DFT results

DFT-PBE run on CsRbZrCl₆ (cesium rubidium zirconium chloride) in F4̄3m, #216, -0.8% axial strain in the [110] direction (remark: doubtful) finished: effective mass of electrons = 2.42 m₀
DFT (LDA) run on Sc₂Ge₂S₅ in P3̄m1, #164 finished: mean atomic volume = 19 Å3/atom